First-principles data

- the reaction Rh(CH2CHCH2)(CO)2* → Rh(CH2CHCH)(CO)2* + H* on Si-terminated MnP-type RhSi(011) (axes b < a < c) precovered with 12.6 H per nm², 1.58 nm² cell: harmonic transition-state theory on RPBE//rev-vdW-DF2 (remark: the layer rearranges into a higher form than its reference, and a lower one may exist; may be too fast, as any rise to the separated fragments isn't counted) log10 of the reaction probability per collision from the gas (300 °C, if the layer doesn't block it) -27.1
- gaseous PO2Cl, name: chlorodioxophosphorus: binary-encounter-Bethe (BEB) theory on G0W0 levels//ωB97X-D3(BJ) (remark: not checked against measurements) total electron-impact ionization cross section at 200 eV 6.92 Å², total electron-impact ionization cross section at 500 eV 4.20 Å², total electron-impact ionization cross section at 1000 eV 2.58 Å²
- the reaction SiHCl3* → SiCl3* + H* on Si-terminated tetragonal MoSi2(112) precovered with 8.1 CO per nm², 1.24 nm² cell: r2SCAN+rVV10//rev-vdW-DF2 (remark: the same calculation in rev-vdW-DF2 missed its lab check on clean surfaces' barriers; the surface itself rearranges; the layer rearranges into a lower form than its reference; an adsorbed state may be short-lived; the layer has a lower arrangement that the search missed; counts from the reactant's rearranged layer; the top may be too high, as its layer is in a higher form than the reactant's; may include a further rebuilding of the surface; only an estimate, as no saddle converged) activation barrier from the adsorbed reactant 0.81 eV
- cubic dysprosium oxide, Se_{O} defect: HSE06 (remark: an unsure finite-size correction; the carriers may be the host's own; a charge may not be stable; the host's gap may be too narrow; 4f levels left out) transition level above valence band (+6/+4) 0.55 eV, transition level below conduction band (+6/+4) 4.92 eV